| formula | space group | case | theory | remark | surface energy γ [J/m2] |
|---|---|---|---|---|---|
| intermetallic MnCuGa | P6̄m2, no. 187 | (112̄0) surface, film thickness 6.1 Å | DFT (PBEsol) | - | 1.72 |
| Zn₃Hg₂Se₃Te₂ | Cm, no. 8 | (010) surface, film thickness 8.5 Å | r2SCAN meta-GGA | - | 0.24 |
| intermetallic Zr₂AuAl₂ | P4/mbm, no. 127 | (100) surface, film thickness 13.1 Å | DFT (PBEsol) | - | 1.99 |
| intermetallic La₂Au₆Al | P3̄m1, no. 164 | (112̄0) surface, film thickness 9.4 Å | HSE12 | doubtful: it includes the strain energy of another functional's geometry | 0.87 |
| CoCu | R-3m | (10-11) surface, 4.3 Å film | EAM (force field) | - | 1.88 |
| intermetallic V₅MnRu₆ | Cmmm, no. 65 | (010) surface, film thickness 18.9 Å | PET-OMat-S (machine-learned potential) | not the ground state | 2.40 |
| intermetallic FeCo₅Ga₆ | Immm, no. 71 | (001) surface, film thickness 18.1 Å | MACE-MPA-0 (machine-learned potential) | - | 1.54 |
| intermetallic AgAl | P4/nmm, no. 129 | (100) surface, film thickness 4.3 Å | HSE06 hybrid DFT | doubtful: it includes the strain energy of another functional's geometry | 1.02 |
| intermetallic CaLaYAg | P4mm, no. 99 | (110) surface, film thickness 12.8 Å | optB88-vdW | doubtful: it includes the strain energy of another functional's geometry | 0.82 |
| cobalt manganese sulfide CoMnS₃ | P2₁/m, no. 11 | (100) surface, film thickness 11.3 Å | HISS | doubtful: it includes the strain energy of another functional's geometry | 0.37 |
| ScGeSe | P4/nmm, no. 129 | (100) surface, film thickness 9.2 Å | PET-OMat-S (machine-learned potential) | - | 0.98 |
| yttrium scandium telluride Y₂ScTe₂ | P4/mbm, no. 127 | (100) surface, film thickness 12.0 Å | HSE12s | doubtful: it includes the strain energy of another functional's geometry | 0.80 |
| intermetallic La₂Pd₂Cu | Immm, no. 71 | (100) surface, film thickness 6.8 Å | DFT (PBEsol) | - | 1.21 |
| intermetallic Zr₂NiZn₃ | P6₃/mmc, no. 194 | (101̄0) surface, film thickness 8.8 Å | r2SCAN meta-GGA | - | 1.58 |
| Ba2PdSn6 | P-3m1 | (10-10) surface, 11.9 Å film | PET-OMAD-S (machine-learned potential) | - | 0.36 |
| intermetallic RhPdNiAl | F4̄3m, no. 216 | (110) surface, film thickness 6.3 Å | TM | doubtful: it includes the strain energy of another functional's geometry | 2.20 |
| scheelite-type VLuO₄ | I4₁/a, no. 88 | (101) surface, film thickness 9.0 Å | AM05 | doubtful: it includes the strain energy of another functional's geometry | 0.98 |
| YTiNbIr2 | I-4m2 | (100) surface, 8.6 Å film | MS-PBEl | doubtful: it includes the strain energy of another functional's geometry | 2.02 |
| PbFCl-type TbOCl | - | (100) surface, film thickness 5.8 Å | DFT (PBEsol) | - | 0.87 |
| intermetallic TiNb₃ | Fm3̄m, no. 225 | (110) surface, film thickness 9.2 Å | r2SCAN+SOC | - | 2.10 |
| intermetallic CaIrSn | P4/nmm, no. 129 | (100) surface, film thickness 8.8 Å | WC | doubtful: it includes the strain energy of another functional's geometry | 0.96 |
| intermetallic YNiAl₂ | Cmmm, no. 65 | (100) surface, film thickness 8.3 Å | r2SCAN meta-GGA | - | 1.60 |
| intermetallic Pt₃Ag | R3̄m, no. 166 | (112̄0) surface, film thickness 4.1 Å | HISS | doubtful: it includes the strain energy of another functional's geometry | 1.87 |
| intermetallic PtNi₃Al₆ | P3m1, no. 156 | (112̄0) surface, film thickness 6.1 Å | DFT (PBEsol) | - | 1.79 |